Computed values

[r2SCAN] tetragonal TaW4Cr4 [I4/mmm, no. 139], 3 GPa: a-axis length = 9.119 angstrom, lattice constant c = 3.044 angstrom, ρ = 14.75 g cm⁻³, mean nearest-neighbor separation = 2.590 angstrom, distance from chromium to the closest atom in its first coordination shell = 2.559 angstrom, largest Cr–ligand distance in the first coordination shell = 3.105 angstrom